First-principles data

We ran PBE on yttrium nickel borocarbide (I4/mmm, no. 139) and found that its volume per atom is 10.9 Å3/atom.
We ran PBE on BaO6PbSnTi (P42/mmc, no. 131) ([001] axis strained uniaxially by -2.4%) and found that its mean transverse normal strain is 0.689 %.
When GeSiW (P3212, no. 153) ([0001] axis strained uniaxially by -0.75%) is calculated with PBEsol (remark: without LO-TO splitting), the ω_max(Γ) is 368 cm^-1.
We ran PBEsol on N5Nb2Ta2V (Imm2, no. 44) (4 GPa) and found that its distance from V to its farthest first-shell neighbor is 2.178 Å and its volume change is -1.171 %.
When NbO6Pb2Zr (P4mm, no. 99) is calculated with r2SCAN, the volume per atom is 14.2 Å3/atom.
When Al4PSb3 (Pmm2) is calculated with PBEsol, the transverse sound velocity vt of the polycrystalline aggregate is 2.858 km/s and the elastic Debye temperature θD is 316.4 K.
When ordered Zr0.25Ti0.75O2 (P-4m2, no. 115) ((001) biaxial strain, ε = +1.2%) is calculated with PBE, the energy difference ΔE with respect to the unstrained lattice is 2.714 meV per atom and the average in-plane stress (tensile positive) is 3.071 GPa.
We ran PW91 on a sheet of TiHf2S4Se2 and found that its IP is 5.84 eV.